First-principles data

crystal & case & functional & remark & result \\
\hline
clean Rh(111) & reaction MoO2Cl2 → MoOCl2* + O* at a full inhibitor layer of butanethiol (bound by BuSH → C4H9S* + ½ H2; 7.0 per nm²), supercell area 0.99 nm², p$_{gas}$ = 10 Pa & transition-state theory on optB88-vdW//r2SCAN+rVV10 & not checked against measurements; an inhibitor lifts off the surface, over an unknown barrier; from a constrained structure, not a true saddle; includes a rearrangement of the surface; its electronic state is in doubt; r2SCAN+rVV10's magnetism here may be an artefact; the inhibitors move aside, over an unknown barrier; with estimated vibrations & decadic logarithm of the rate coefficient in s⁻¹ for reaction out of the adsorbed state at 400 °C -28.3 \\
TiN(100) (clean surface) & reaction [C4H9S]* + LaCp3 → C5H5* + [C4H9S]La(C5H5)2 (LaCp3 = tris(cyclopentadienyl)lanthanum) at a full inhibitor layer of butanethiol (bound by BuSH → C4H9S* + ½ H2; 5.6 per nm²), less one molecule per cell,, supercell area 1.78 nm², p$_{gas}$ = 10 Pa & transition-state theory on optB88-vdW//r2SCAN+rVV10 & not checked against measurements; from a constrained structure, not a true saddle; in the adsorbed product the ligand only bridges to the surface; other bonds change too; the reference layer relaxed to a lower form; the separated products may be too high; the top may be a constrained point on the way into the layer; with estimated vibrations & lg(r$_{net}$ / s⁻¹) per site, competing pathways excluded, T = 150 °C -11.4; lg(r$_{net}$ / s⁻¹) per site, competing pathways excluded, T = 250 °C -9.3; lg(r$_{net}$ / s⁻¹) per site, competing pathways excluded, T = 350 °C -7.9 \\